First-principles data

According to RPBE//rev-vdW-DF2, CO* on Al-terminated Al3Ti(110) (remark: the same calculation in rev-vdW-DF2 missed its lab check on binding energies) has a harmonic Gibbs free energy of adsorption at 10 Pa and 200 °C of 0.34 eV, a harmonic Gibbs free energy of adsorption at 10 Pa and 300 °C of 0.56 eV and a harmonic Gibbs free energy of adsorption at 10 Pa and 400 °C of 0.79 eV.
According to DD-r²SCAN, Y on La's site in hexagonal La2O3 [P-3m1] (in its lowest form at each charge) (remark: the supercell may bias an open shell's anisotropy; not checked against measurements) has a lowest principal value of the force dipole tensor at defect charge q = -1, Fermi level at the top of the valence band (positive when it dilates the crystal) of -3.8 eV, a middle of the three eigenvalues of the elastic dipole P, charge state q = -1, Fermi level pinned at the VBM, P > 0 for expansion of -2.1 eV and a largest principal value of the elastic dipole tensor in charge state -1 with the Fermi level at the VBM (positive for lattice expansion) of -1.8 eV.
According to rev-vdW-DF2, Fe/1H-NbS2 free-standing monolayer with one S2 double vacancy, both S atoms of a column removed (one Fe atom) (at the saddle point for penetration through the sheet) has a distance from the sheet's mid-plane of 0.20 angstrom, a Bader charge of Fe of -0.45 e, a Hirshfeld atomic spin moment, Fe of 1.11 Bohr magnetons, a N↑ − N↓ of 1.45 Bohr magnetons, a shortest Fe-Nb distance of 2.26 angstrom and a deformation energy of the sheet of 0.52 eV.
According to rev-vdW-DF2//r²SCAN+rVV10, Sn(NMe2)4 adsorbed on fluorinated monoclinic ZrO2(-111), with 18.0 F per nm² (coverage 0.75 × 10¹⁴ cm⁻², molecular state) (remark: not checked against measurements; the surface is metastable, as it has a lower form; a bond of the surface opens) has an adsorption energy (negative if bound) of -2.16 eV.
At the r2SCAN meta-GGA level, Ir substituting for Ru at the I2 intrinsic stacking fault on (0001) in Ru [P63/mmc] (remark: not checked against measurements) shows a segregation energy at the site closest to the fault plane (negative = bound) of -0.113 eV.
According to r²SCAN+rVV10, a Ru atom (in a molecule with no bond to the surface; bonded to 4 O) of intact adsorbed RuO4 on a-Al2O3 (7.2 OH/nm²) (surface coverage 0.90 nm⁻²) (remark: one small patch, and a learned potential made the glass; the surface is metastable, as it has a lower form) has a smallest bond length d(Ru–O) of 1.68 angstrom, a longest Ru–O bond length of 1.70 angstrom and a height h above the top non-H atom of the adsorbate-free slab of 0.2 angstrom.
According to BEEF-vdW on rescaled rev-vdW-DF2 geometries, Ga in place of one Cu atom 3.6 Å below the Cu(100) surface (remark: the same calculation in rev-vdW-DF2 missed its lab check on pure metals) has an E_form(Ga_Cu) with respect to GaH3(g) − 3/2 H2(g) and solid Cu of -1.72 eV and an E_seg (vs. equivalent site 5.4 Å deep, negative when this site is preferred) of 0.01 eV.
At the r²SCAN on HSE06 geometries level, a Ge vacancy in alpha-quartz GeO2 [P3121] (charge -1, spin 1/2, about C1 symmetry, nucleus: O with 1 O at 1.45 Å and 1 Ge at 1.81 Å, part of the defect, 2.9 Å from the atom with the most spin) (remark: this charge is never the stable one) shows an oxygen-17 quadrupole coupling constant (QCC) of -18.2 MHz and a Voronoi spin population of the atom of 0.007 electrons.
According to DFT-LDA, ZrO2 in the tetragonal P42/nmc structure with Tb replacing 6.25% of the cations, charge-balanced by vacancies on 1.56% of the O sites (zero stress, one Zr30Tb2O63 special quasirandom structure (SQS)) (remark: not checked against measurements) has an ε∞ (mean) of 5.53.
According to r²SCAN+rVV10//rev-vdW-DF2, Cl abstraction from adsorbed SiCl2OC(CH3)(CHC(CH3)(O)), giving SiClOC(CH3)(CHC(CH3)(O))* + Cl*, on Ni/Si-terminated NiSi(111) (remark: the same calculation in rev-vdW-DF2 missed its lab check; the surface itself rearranges) has an activation energy from the adsorbed reactant of 0.77 eV.
At the transition-state theory on HSE06-D3(BJ)//r²SCAN+rVV10 level, the reaction O-H* + ZrCp(NMe2)3 → O-Zr(C5H5)(NMe2)2* + HNMe2 (ZrCp(NMe2)3 = (cyclopentadienyl)tris(dimethylamido)zirconium) on a-HfO2 (6.7 OH/nm²) (lateral cell area 1.19 nm², under 10 Pa of gas) (remark: r2SCAN+rVV10 missed its lab check on sticking probabilities; an upper limit; no saddle was found; one patch of a glass that a learned potential made) shows a log10 of the reaction probability at 250 °C of 0.0.
According to r²SCAN+rVV10, Mn on Ga's site in zinc-blende GaSb [F-43m] has a distance between Mn and its nearest neighbor Sb in the 0 charge state of 2.65 angstrom, a Δr(Mn) from the lattice site, q = 0 of 0.09 angstrom, a distance between Mn and its nearest neighbor Sb in the -1 charge state of 2.65 angstrom and a Δr(Mn) from the lattice site, q = -1 of 0.10 angstrom.
At the LAK on r²SCAN geometries level, a Ga atom (bonded to 4 O; 3.91 Å from the defect) at an O vacancy holding one H (charge -1; as H on metal; the missing O was bonded to 2 Ga and 1 Zn; nearest metals Ga at 1.9 Å, Zn at 2.1 Å, Ga at 2.7 Å, Ga at 3.1 Å and Zn at 3.4 Å) in a-InGaZnO4 (remark: such values missed their lab check; a learned potential made the glass; it may ionize in a larger cell; metals trap two of the electrons, and in HSE06 such forms are almost never as stable as charge +1) shows a ⁷¹Ga QCC (C_Q) of -11.7 MHz.
At the r²SCAN+rVV10 level, Gd-doped wurtzite GaN with Gd on 8.33% of cation sites ((0001) film, biaxial strain ε = +3%, one Ga44Gd4N48 quasirandom cell, no domain walls) (remark: not checked against measurements) shows a stiffness tensor element c11 of 276 GPa, a stiffness tensor element c12 of 97 GPa, a stiffness tensor element c13 of 93 GPa, a stiffness tensor element c33 of 293 GPa and a stiffness tensor element c44 of 92 GPa.
According to HSE06 (partly with r²SCAN force constants) + T-matrix and Boltzmann transport, a substitutional C impurity at the O site in bixbyite In2O3 (charge state -1, 1 unpaired electron, free-carrier scattering neglected, defect concentration 1 × 10²⁰ cm⁻³) (remark: the same calculation in r2SCAN missed its lab check on dopants that give free carriers; leaves out scattering by the defect's spin or reorientation; the change in the bonds probably reaches beyond the atoms calculated) has a κL (300 K, defect mass perturbation only) of 12.8 W/m-K.
At the HSE06 on r²SCAN geometries level, an extra Ba atom in amorphous Al2O3 (charge +2, Fermi level at mid-gap, mean over cells' lowest sites) (remark: not checked against measurements; a learned potential made the glass; the glass settled further in some cells) shows a formation energy with μ_Ba set to the energy of an isolated Ba atom of -4.55 eV.
At the ωB97M-V//ωB97X-D3(BJ) level, the gas-phase dissociative ionization e⁻ + NHBr → NH⁺ + Br + 2 e⁻ (remark: not checked against measurements; a ground state's spin is unsure) shows a thermodynamic threshold (T = 0 K) of 15.53 eV.
According to r²SCAN+rVV10, the reaction Si-N + H2O → Si-OH + H-N of one molecule with one Si-N bond in hydrogenated amorphous silicon nitride (SiN:H) with 20% H (modelled as Si44N62H26) (at one 1.8 Å bond picked as typical, with the attacked Si bonded to 4 N, and the leaving N to 3 Si at angles of 113° and 140° to the bond, at the transition state) (remark: the glass is a bond-switching model; the attacked bond doesn't fully break) has an attacked-Si Bader charge of 3.08 e, an AIM charge on the departing nitrogen atom of -2.17 e, a Bader charge q of the O from the incoming molecule of -1.37 e and an atoms-in-molecules (AIM) net charge of the transferred hydrogen of 0.56 e.
At the ωB97X-D3(BJ) level, the gas-phase protolysis CrO2Cl2 + HCOOH → CrO2(HCOO)Cl + HCl shows a Cr–Cl bond distance (reacting bond, first reactant) of 2.11 angstrom, a Cr-Cl Mayer BO (reacting bond, reactant 1) of 1.05, a q(Cr) (Hirshfeld, reactant 1) of 0.70 e, a R_H–O (reacting bond in reactant 2) of 0.97 angstrom and a second-reactant Mayer bond order for the H–O bond that undergoes reaction of 0.95.
According to HSE06-D3//r²SCAN+rVV10, N2O on an amorphous SiO2 surface with an Si-CH3 density of 4.1 nm⁻² (coverage 0.69 × 10¹⁴ cm⁻², molecular state) (remark: not checked against measurements; one small patch, and a learned potential made the glass) has an adsorption energy (negative if bound) of -0.32 eV.
At the ωB97X-D3(BJ) level, gaseous RhOBr2⁺ (triplet, cation of: dibromooxorhodium) shows an interatomic distance d(Rh-O) of 1.624 angstrom, a distance between the central Rh atom and a coordinating Br atom of 2.248 angstrom, an angle between two Rh–Br bonds of 116 deg and a Br–Rh–O angle of 122 deg.
At the harmonic transition-state theory on RPBE//rev-vdW-DF2 level, the reaction NO* → N* + O* on Si-terminated ZrSi2(021) (axes c < a < b) (remark: no saddle was found on the path) shows a log10(k_rev/s⁻¹) at 300 °C, per site at unit coverages of -16.5.
According to r²SCAN+rVV10//rev-vdW-DF2, COH* on Mo(111) (remark: the same calculation in rev-vdW-DF2 missed its lab check) has a formation energy relative to CH4(g), H2O(g) and H2(g) of 1.21 eV.
According to r²SCAN+rVV10, Ni on Al's site in In3AlAs4 [P-43m] (an ordered alloy) has a number of unpaired electrons in the 0 charge state of 3, a number of unpaired electrons in the -1 charge state of 2, a Ni site-projected magnetic moment inside the PAW augmentation sphere, defect charge 0 of 1.27 Bohr magnetons and a Ni site-projected magnetic moment inside the PAW augmentation sphere, defect charge -1 of 1.19 Bohr magnetons.